Computed values

| formula | system | functional | remark | ground-state partial charge on O from Bader analysis [e] | Bader charge of O with the core hole (hole charge included) [e] | ΔN_Bader of the adsorbate (core-hole state minus ground state, overestimates charge transfer) |
|---|---|---|---|---|---|---|
| amorphous SiO2 bearing 4.1 silicon-bound CH3 groups per square nanometer | O atom (in C2H4O2; bonded to H and C; donating an H bond to O) of reacted acetic acid (turned into C3H7O2 (with CH3 from the slab, on Si)), surface coverage 0.69 nm⁻² | r2SCAN on r2SCAN+rVV10 geometries | one small patch, and a learned potential made the glass; other products may be lower | -1.22 | -0.77 | 0.28 |